DFT results

When the N_O defect in Li1 Na1 O4 Se1 (I-4) (with 6.25% nitrogen) is calculated with PBEsol, the total magnetic moment per cell is 1 μ_B and the maximum local spin moment is 0.535 μ_B.

We ran PBEsol on the (010) surface of MnPdTe4 (C2/m) (8.0 Å film) and found that its DOS within ~0.2 eV of E_F is 0.592 states/eV per atom, its spin polarization near E_F is 8.86 % and its maximum local spin moment is 3.455 μ_B.

We ran PBEsol on a neutral C vacancy (next to 6 Ta) in Ta2NbCN2 (Cm) (36-atom cell) and found that its DOS within ~0.4 eV of E_F is 0.369 states/eV per atom.

We ran r²SCAN on Au2 Hg1 O4 (I4₁/a) and found that its orientationally averaged effective hole mass (harmonic average) is 1.970 mₑ.

When Nb3 S5 (P1) is calculated with AM05, the calculated HOMO-LUMO energy gap ΔE_HL is 0.000 eV.

When the (11-20) facet of B1 Ir1 (P-6m2) (10.6-Å-thick slab) is calculated with PBEsol, the DOS within ~0.2 eV of E_F is 0.460 states/eV per atom.

When the Fe_Ru defect in Al5 Co1 Ni2 Ru2 (P4/mmm) (substituted fraction x = 1/8) is calculated with PBEsol+DMFT, the largest local d moment surviving at long times in the paramagnet is 1.374 μ_B and the largest instantaneous d-shell magnetic moment is 2.007 μ_B.

We ran r²SCAN on the Ti_Ta defect (8-fold site) in Mo1 Ta1 (I4/mmm) (substituted fraction x = 1/16) and found that its substitution energy is 0.21 eV.

We ran LDA on the (001) facet of H1 N1 Sr1 (Cmcm) (13.6-Å-thick slab) and found that its E_vac − E_VBM is 2.97 eV.

We ran PBEsol on the (10-11) facet of Ag1 Pt2 (P-3m1) (13.6-Å-thick slab) and found that its DOS within ~0.2 eV of E_F is 1.057 states/eV per atom.

We ran PET-OMat-S (machine-learned potential) on PtSbSe (Pmn21) and found that its formation energy from the elements is -0.41 eV/atom.

When the Ni_Ir defect in B1 Ba2 Ir2 Sn2 (C2/m) (substituted fraction x = 1/8) is calculated with r²SCAN, the DOS within ~0.4 eV of E_F is 0.420 states/eV per atom.

When the Sn_Ge defect in Ga1 Ge3 Te4 Y8 (R-3m) (substituted fraction x = 1/6) is calculated with r²SCAN, the substitution energy is 0.64 eV.

We ran HSE06 on a thin (100)-oriented layer of Ga2 Pt2 Zn1 (thickness ≈ 14 Å, indices referred to the ordered cell, In substituted for the outermost Ga) and found that its DOS within ~0.2 eV of E_F is 0.290 states/eV per atom.

We ran HSE06 on the neutral Vac_Se defect in Ba3 S1 Se2 (P-3m1) (supercell of 24 atoms) (remark: doubtful: the moment doesn't fit the electron count, so bands are partly filled on this k-mesh) and found that its calculated max. energy gap near E_F is 1.713 eV, its calculated HOMO-LUMO energy gap ΔE_HL is 0.000 eV, its total magnetic moment per cell is 1.5 μ_B and its maximum local spin moment is 0.017 μ_B.

When the (010) facet of As2 Au3 La1 (P-1) (14.1-Å-thick slab) is calculated with PBEsol, the surface energy σ is 0.53 J/m².

When ordered In₀.₅Ga₀.₅Cu (P4/mmm) is calculated with LAK, the DOS within ~0.4 eV of E_F is 0.289 states/eV per atom.

When the (101) surface of NbSn2 (I4/mcm) (8.6 Å film) is calculated with optPBE-vdW, the WF is 4.45 eV.

When the S_N defect (site 7 of 7) in N7 V3 Zr4 (R3m) (with 14.3% sulfur) is calculated with r2SCAN+rVV10, the spin polarization near E_F is 49.38 % and the maximum local spin moment is 1.766 μ_B.

When the (11-20) facet of Ca1 I6 K1 Sb1 (P312) (3.9-Å-thick slab) is calculated with AM05, the calculated minimum direct energy gap is 1.929 eV.

We ran PBEsol on the (001) facet of Cu2 Ge1 (P4/nmm) (11.9-Å-thick slab) and found that its surface energy σ is 0.99 J/m².

When the (001) facet of As1 Ga1 Mg1 (C2) (22.5-Å-thick slab) is calculated with WC (remark: doubtful: it includes the strain energy of another functional's geometry), the surface energy σ is 0.41 J/m².

We ran HSE06 on the Be_Pt defect in Cu3Au-type Pt₃Sn (with 4.17% beryllium) and found that its DOS within ~0.4 eV of E_F is 0.212 states/eV per atom.

When In1 Nb1 O4 (Pnc2) is calculated with r²SCAN, the unit cell dimension a is 5.200 Å, the cell length b is 4.831 Å and the unit-cell edge length c is 5.808 Å.

When Ba3 Ca2 Sr1 (P4/mmm) is calculated with PET-OMat-S (machine-learned potential), the lowest ω_opt(Γ) (< 0 if imaginary) is 41.86 1/cm.

We ran HSE06 on the (10-11) surface of Mg4Pt2Ag (R-3m) (11.5 Å film) (remark: doubtful: it includes the strain energy of another functional's geometry) and found that its surface energy σ is 1.22 J/m².

When a free-standing 2D crystal of Hf1 Se6 Sn2 (P-31m) (number of layers: 3) is calculated with HSE06+D3, the average distance from each atom to its closest neighbor is 2.691 Å, the thickness t measured between outermost atomic centres is 15.94 Å and the average spacing between adjacent layers is 6.405 Å.

We ran r²SCAN on the neutral Vac_Zn defect in Cu5 Pt2 Zn1 (Pbam) (supercell of 32 atoms) and found that its average outward displacement of the defect's nearest neighbors is -0.034 Å and its greatest distance moved by any host atom is 0.059 Å.

When the Sc_Y defect (6-fold site) in Cu1 O6 Y3 (P-1) (substituted fraction x = 1/9) is calculated with HSE12, the calculated HOMO-LUMO energy gap ΔE_HL is 2.860 eV.

When vanadium at the titanium position in Al2 Ti1 (P6₃/mmc) (substituted fraction x = 1/12) is calculated with r²SCAN, the DOS within ~0.4 eV of E_F is 0.430 states/eV per atom.

When the (110) surface of SrCa2Au3 (P4/mmm) (10.3 Å film) is calculated with PBEsol, the surface energy σ is 0.66 J/m².

When the Zn_Ni defect (next to 1 Cr and 11 Ni) in Cr1 Ni8 (I4/mmm) (substituted fraction x = 1/24) is calculated with SevenNet-0 (machine-learned potential), the substitution energy is -0.29 eV.